Crystal & Symmetry & Case & Theory & Remark & r2SCAN+U BTE lattice thermal conductivity κ_lat at 100 K, averaged over x, y and z [W m-1 K-1] & Smallest principal value of the lattice thermal conductivity tensor at 100 K from the Boltzmann transport equation with r²SCAN+U [W m-1 K-1] & κ_lat anisotropy ratio (max/min) at 100 K from BTE calculations using r2SCAN with a Hubbard U correction \\
\hline
MnAl2O4 spinel & Fd-3m & temperature: 100 & Boltzmann equation in r2SCAN+U & without scattering by spins & 169.91 & 169.91 & 1.00 \\